Simulation summary

transition-state theory on HSE06-D3(BJ)//r2SCAN+rVV10 predicts that the reaction O-H* + AlMe2(OiPr) → O-AlMe2* + iPrOH (AlMe2(OiPr) = isopropoxodimethylaluminium) at a full inhibitor layer of acetic acid (bound by AcOH + OH* → C2H3O2* + H2O; 3.4 per nm²), less one molecule per cell, on amorphous SiO2 surface bearing 4.1 OH groups per nm² (lateral cell area 1.45 nm², under 10 Pa of gas) (remark: not checked against measurements; one patch of a glass that a learned potential made; the slab has a lower form; with estimated vibrations) has a log10 of the net turnover frequency in s⁻¹ at 150 °C, neglecting competing reactions of 4.4, a log10 of the net turnover frequency in s⁻¹ at 250 °C, neglecting competing reactions of 4.3 and a log10 of the net turnover frequency in s⁻¹ at 350 °C, neglecting competing reactions of 4.3. transition-state theory on optB88-vdW//r2SCAN+rVV10 predicts that the reaction F* + aniline → NHPh* + HF on HfO2 (amorphous, 6.7 surface F per nm²) (lateral cell area 1.19 nm², under 10 Pa of gas) (remark: r2SCAN+rVV10 missed its lab check on sticking probabilities; includes a rearrangement of the surface; one patch of a glass that a learned potential made; the slab has a lower form) has a log10 of the net turnover frequency in s⁻¹ at 150 °C, neglecting competing reactions of -14.4, a log10 of the net turnover frequency in s⁻¹ at 250 °C, neglecting competing reactions of -9.2, a log10 of the net turnover frequency in s⁻¹ at 350 °C, neglecting competing reactions of -7.3 and a log10 of the net turnover frequency in s⁻¹ at 450 °C, neglecting competing reactions of -6.3. transition-state theory on HSE06-D3(BJ)//r2SCAN+rVV10 predicts that the reaction C2H2N3* + H* → triazole at a full inhibitor layer of 1,2,4-triazole (bound by triazole + OH* → C2H2N3* + H2O; 2.7 per nm²) on amorphous Al2O3 surface bearing 7.2 OH groups per nm² (surface cell area 1.11 nm²) (remark: r2SCAN+rVV10 missed its lab check on layers' densities and losses; one patch of a glass that a learned potential made; the slab has a lower form; with estimated vibrations) has a log10 of the net turnover frequency in s⁻¹ at 150 °C, neglecting competing reactions of -17.1, a log10 of the net turnover frequency in s⁻¹ at 250 °C, neglecting competing reactions of -10.9, a log10 of the net turnover frequency in s⁻¹ at 350 °C, neglecting competing reactions of -6.9 and a log10 of the net turnover frequency in s⁻¹ at 450 °C, neglecting competing reactions of -4.0. transition-state theory on optB88-vdW//r2SCAN+rVV10 predicts that the reaction Ru(chd)(CO)3 → C9H7O3Ru* + H* (by C-H scission, on the surface's metal atoms; Ru(chd)(CO)3 = tricarbonyl(1,3-cyclohexadiene)ruthenium) on bare TiN(100) (1.16 nm² cell, gas at 10 Pa) (remark: r2SCAN+rVV10 missed its lab check on sticking probabilities; a higher saddle may lie on the way; assumes that the H is carried off) has a log10 of the net turnover frequency in s⁻¹ at 150 °C, neglecting competing reactions of 1.3, a log10 of the net turnover frequency in s⁻¹ at 250 °C, neglecting competing reactions of 0.7, a log10 of the net turnover frequency in s⁻¹ at 350 °C, neglecting competing reactions of 0.3 and a log10 of the net turnover frequency in s⁻¹ at 450 °C, neglecting competing reactions of 0.1. transition-state theory on optB88-vdW//r2SCAN+rVV10 gives the reaction HfCp(NMe2)3 → C11H22HfN3* + H* (by C-H scission; HfCp(NMe2)3 = (cyclopentadienyl)tris(dimethylamido)hafnium) at a full inhibitor layer of trimethoxy(propyl)silane (bound by Si(nPr)(OMe)3 → SiC5H13O2* + CH2O* + ½ H2; 2.0 per nm²), less one molecule per cell, on bare (110) face of tungsten (lateral cell area 1.48 nm², under 10 Pa of gas) (remark: not checked against measurements; assumes that the H is carried off; the reference layer relaxed to a lower form; with estimated vibrations) a log10 of the net turnover frequency in s⁻¹ at 150 °C, neglecting competing reactions of 4.1, a log10 of the net turnover frequency in s⁻¹ at 250 °C, neglecting competing reactions of 3.7 and a log10 of the net turnover frequency in s⁻¹ at 350 °C, neglecting competing reactions of 2.2. transition-state theory on r2SCAN+rVV10 gives the reaction N-H* + HfI4 → N-HfI3* + HI at a full inhibitor layer of acetic acid (bound by AcOH + NH2* → C2H3O2* + NH3; 4.3 per nm²), less one molecule per cell, on a-Si3N4 slab terminated by NH2 (4.3 nm⁻²) and NH (4.3 nm⁻²) (lateral cell area 1.16 nm², under 10 Pa of gas) (remark: not checked against measurements; its edge-sharing tetrahedra may be unusually reactive; one patch of a glass that a learned potential made; the slab has a lower form; with estimated vibrations) a log10 of the net turnover frequency in s⁻¹ at 150 °C, neglecting competing reactions of -7.0, a log10 of the net turnover frequency in s⁻¹ at 250 °C, neglecting competing reactions of -3.2 and a log10 of the net turnover frequency in s⁻¹ at 350 °C, neglecting competing reactions of -0.7. transition-state theory on r2SCAN+rVV10 gives the reaction MoCp2H2 → MoH(C5H5)2* + H* (MoCp2H2 = bis(cyclopentadienyl)dihydridomolybdenum) at a full inhibitor layer of acetylacetone (enol) (bound by Hacac → C5H7O2* + ½ H2; 3.3 per nm²) on bare (110) face of molybdenum (lateral cell area 1.54 nm², under 10 Pa of gas) (remark: not checked against measurements; a structure isn't fully relaxed; from a constrained structure, not a true saddle; the final products' energy is unknown; the top may be a constrained point on the way into the layer; with estimated vibrations) a log10 of the net turnover frequency in s⁻¹ at 150 °C, neglecting competing reactions of -64.4, a log10 of the net turnover frequency in s⁻¹ at 250 °C, neglecting competing reactions of -52.4 and a log10 of the net turnover frequency in s⁻¹ at 350 °C, neglecting competing reactions of -44.1. transition-state theory on r2SCAN+rVV10 predicts that the reaction [C2H5O]* + Hf(MeCp)2Me(OMe) → Me* + [C2H5O]Hf(MeCp)2(OMe) (Hf(MeCp)2Me(OMe) = methoxo(methyl)bis(methylcyclopentadienyl)hafnium) at a full inhibitor layer of ethanol (bound by EtOH → C2H5O* + ½ H2; 5.7 per nm²), less one molecule per cell, on bare (0001) face of ruthenium (lateral cell area 1.57 nm², under 10 Pa of gas) (remark: not checked against measurements; an unconfirmed saddle; the separated products may be too high; with estimated vibrations) has a log10 of the net turnover frequency in s⁻¹ at 150 °C, neglecting competing reactions of -11.2, a log10 of the net turnover frequency in s⁻¹ at 250 °C, neglecting competing reactions of -9.9 and a log10 of the net turnover frequency in s⁻¹ at 350 °C, neglecting competing reactions of -9.0. transition-state theory on optB88-vdW//r2SCAN+rVV10 gives the reaction C4H9S* + H2O → BuSH + OH* at a full inhibitor layer of butanethiol (bound by BuSH + OH* → C4H9S* + H2O; 3.0 per nm²) on hydroxylated monoclinic ZrO2 (-111) surface with a bridging OH density of 4.5 nm⁻² (lateral cell area 1.33 nm², under 10 Pa of gas) (remark: r2SCAN+rVV10 missed its lab check on layers' densities and losses; the loss may only thin the layer) a log10 of the net turnover frequency in s⁻¹ at 150 °C, neglecting competing reactions of -1.0, a log10 of the net turnover frequency in s⁻¹ at 250 °C, neglecting competing reactions of 0.4, a log10 of the net turnover frequency in s⁻¹ at 350 °C, neglecting competing reactions of 1.3 and a log10 of the net turnover frequency in s⁻¹ at 450 °C, neglecting competing reactions of 1.9. transition-state theory on HSE06-D3(BJ)//r2SCAN+rVV10 predicts that the reaction Mo(cht)(CO)3 → C10H7MoO3* + H* (by C-H scission; Mo(cht)(CO)3 = tricarbonyl(cycloheptatriene)molybdenum) on Cu2O(100) with a bridging OH density of 5.6 nm⁻², as a model of the native oxide on Cu (lateral cell area 1.43 nm², under 10 Pa of gas) (remark: r2SCAN+rVV10 missed its lab check on sticking probabilities; a by-product's leaving isn't counted; the product can fall back, so it assumes a further step that takes 1 s; with estimated vibrations) has a log10 of the net turnover frequency in s⁻¹ at 150 °C, neglecting competing reactions of -18.4, a log10 of the net turnover frequency in s⁻¹ at 250 °C, neglecting competing reactions of -17.8, a log10 of the net turnover frequency in s⁻¹ at 350 °C, neglecting competing reactions of -17.4 and a log10 of the net turnover frequency in s⁻¹ at 450 °C, neglecting competing reactions of -17.1. transition-state theory on optB88-vdW//r2SCAN+rVV10 gives the reaction [C4H9S]* + Si2Cl6 → Cl* + [C4H9S]Si(SiCl3)Cl2 at a full inhibitor layer of butanethiol (bound by BuSH → C4H9S* + ½ H2; 6.1 per nm²), less one molecule per cell, on bare (111) face of copper (lateral cell area 1.48 nm², under 10 Pa of gas) (remark: not checked against measurements; with estimated vibrations) a log10 of the net turnover frequency in s⁻¹ at 250 °C, neglecting competing reactions of -13.9, a log10 of the net turnover frequency in s⁻¹ at 400 °C, neglecting competing reactions of -10.8 and a log10 of the net turnover frequency in s⁻¹ at 550 °C, neglecting competing reactions of -8.8.